First-principles data

| Compound | Case | Method | Remark | 0 K thermochemical limit for the reaction [eV] |
|---|---|---|---|---|
| gas-phase ion-pair formation e⁻ + Te(NEt2)(OH) → Te(OH)⁻ + NEt2⁺ (rearranged) + e⁻ | - | r2SCAN-D4//ωB97X-D3(BJ) | not checked against measurements | 5.29 |
| gas-phase dissociative electron attachment e⁻ + Zr(vinyl)4 → Zr(vinyl)3 + C2H3⁻ | - | CCSD(T)//ωB97X-D3(BJ) | not checked against measurements | 2.60 |
| gas-phase dissociative electron attachment e⁻ + Te(OH)(OtBu) → Te(OH) + OtBu⁻ | - | CCSD(T)//ωB97X-D3(BJ) | not checked against measurements | 0.68 |
| gas-phase reaction e + Ni(CO)2(N2) → N2⁺ + Ni(CO)2 + 2e | - | CCSD(T)//ωB97X-D3(BJ) | not checked against measurements; some of this molecule's thresholds have a large triples correction | 16.23 |
| gas-phase dissociative electron attachment e⁻ + YCp2(SiH3) → YCp(SiH3)⁻ + Cp | - | PBE0-D3(BJ)//ωB97X-D3(BJ) | not checked against measurements | 3.81 |
| gas-phase dissociative ionization e⁻ + AlCl2(hmds) → AlCl(hmds)⁺ (rearranged) + Cl + 2 e⁻ | hmds: bis(trimethylsilyl)amido | ωB97M-V//ωB97X-D3(BJ) | not checked against measurements | 11.05 |
| gas-phase reaction AlF3(tetrahydrofuran) + e⁻ → AlF3⁻ + tetrahydrofuran⁺ + e⁻ | thf: tetrahydrofuran | CCSD(T)//ωB97X-D3(BJ) | not checked against measurements | 10.16 |
| gas-phase dissociative electron attachment e⁻ + PMe2(NiPr2) → PMe2⁻ + NiPr2 | - | ωB97M-V//ωB97X-D3(BJ) | not checked against measurements | 2.37 |
| the gas-phase dissociative electron attachment e⁻ + YCp2Br → YCpBr + Cp⁻ | - | PBE0-D3(BJ)//ωB97X-D3(BJ) | not checked against measurements | 2.73 |
| gas-phase dissociative electron attachment e⁻ + SbCl2(OSiMe3) → SbCl(OSiMe3) + Cl⁻ | - | PBE0-D3(BJ)//ωB97X-D3(BJ) | not checked against measurements | 0.01 |
| gas-phase DEA pathway from Mn(SiH3)(CO)4 to the fragment anion SiH3⁻ and its neutral counterpart Mn(CO)4 | - | ωB97M-V//ωB97X-D3(BJ) | not checked against measurements; a ground state's spin is unsure | 1.22 |
| the gas-phase dissociative ionization e⁻ + Sn(iPr)(NMe2) → Sn(iPr) + NMe2⁺ (rearranged) + 2 e⁻ | - | B2GP-PLYP-D3(BJ)//ωB97X-D3(BJ) | not checked against measurements | 8.52 |
| gas-phase dissociative ionization e⁻ + BMe2(CH2Ph) → BMe2 + CH2Ph⁺ + 2 e⁻ | - | ωB97M-V//ωB97X-D3(BJ) | not checked against measurements | 11.14 |
| the gas-phase ion-pair formation e⁻ + Nb(SiMe3)Cl4 → NbCl4⁻ + SiMe3⁺ + e⁻ | - | ωB97M-V//ωB97X-D3(BJ) | not checked against measurements | 4.97 |
| gas-phase ion-pair formation e⁻ + MgCp(NEt2) → Mg(NEt2)⁺ (rearranged) + Cp⁻ + e⁻ | - | PBE0-D3(BJ)//ωB97X-D3(BJ) | not checked against measurements | 8.40 |
| gas-phase ion-pair formation e⁻ + MgCp(OtBu) → Mg(OtBu)⁺ (rearranged) + Cp⁻ + e⁻ | - | r2SCAN-D4//ωB97X-D3(BJ) | not checked against measurements | 8.77 |
| gas-phase dissociative electron attachment e⁻ + AcOnBu → CH3C(O)OCH2 + nPr⁻ | parent molecule: butyl acetate | CCSD(T)//ωB97X-D3(BJ) | not checked against measurements; a structure keeps a stray imaginary mode | 3.81 |
| gas-phase ion-pair formation e⁻ + CoCp(CO)(SMe2) → Co(CO)(SMe2)⁺ + Cp⁻ + e⁻ | - | PBE0-D3(BJ)//ωB97X-D3(BJ) | not checked against measurements; a ground state's spin is unsure | 7.01 |
| gas-phase ion-pair formation e⁻ + Ge(allyl)2 → Ge(allyl)⁺ + allyl⁻ + e⁻ | - | CCSD(T)//ωB97X-D3(BJ) | not checked against measurements | 8.30 |
| the gas-phase dissociative ionization e⁻ + LaCp2(SH) → LaCp2⁺ + SH + 2 e⁻ | - | PBE0-D3(BJ)//ωB97X-D3(BJ) | not checked against measurements | 8.59 |
| gas-phase dissociative electron attachment e⁻ + MnCp(CO)(PH3) → Mn(CO)(PH3) + Cp⁻ | - | B2GP-PLYP-D3(BJ)//ωB97X-D3(BJ) | not checked against measurements; a ground state's spin is unsure; spin-contaminated | 1.93 |
| gas-phase dissociative electron attachment e⁻ + V(OH)(OEt)3 → V(OEt)3 + OH⁻ | - | PBE0-D3(BJ)//ωB97X-D3(BJ) | not checked against measurements | 2.29 |
| the gas-phase dissociative electron attachment e⁻ + Hf(NMe2)3(O2CH) → Hf(NMe2)2(O2CH) + NMe2⁻ | - | ωB97M-V//ωB97X-D3(BJ) | not checked against measurements | 3.75 |
| the gas-phase dissociative electron attachment e⁻ + IrCp(OH2) → Ir(OH2) + Cp⁻ | - | CCSD(T)//ωB97X-D3(BJ) | not checked against measurements; includes a large, rough spin-orbit shift; a ground state's spin is unsure | 1.77 |